compound & symmetry & theory & formation energy [eV/atom] \\
\hline
ScCoSi & P4/nmm, no. 129 & PET-OMat-S (machine-learned potential) & -0.80 \\
CsNaCdTe2 & I-4m2 & r²SCAN+D3(BJ) & -1.01 \\